DFT results

According to r2SCAN+SOC, Nb<sub>2</sub>WRuC<sub>4</sub> (P3m1, #156) has a heat of formation of -0.05 eV per atom.